First-principles data

Cd5S4Se (space group I-4), (100) surface, 9.3 Å film; HSE06; mean distance to the nearest neighbour: 2.429 Å; distance between the film's outermost nuclei: 8.996 Å; shortest distance between two atoms: 2.327 Å
FeIr2Ni(100) surface (space group I-4m2, tetragonal), 3.6 Å slab; PBEsol; mean distance to the nearest neighbour: 2.458 Å; distance between the film's outermost nuclei: 1.988 Å; shortest distance between two atoms: 2.457 Å